Calculated properties

Task: estimate the RPBE//rev-vdW-DF2 result for NH2NH adsorbed on Ir(211) precovered with 1.6 acac per nm² (1.82 nm² cell, acac: acetylacetonate) (remark: the same calculation in rev-vdW-DF2 missed its lab check on clean surfaces; the layer rearranges into a higher form than its reference, and a lower one may exist; the layer has a lower arrangement that the search missed; the search may have missed a lower arrangement of the layer).
Answer: energy of formation from NH3(g) and H2(g) 0.79 eV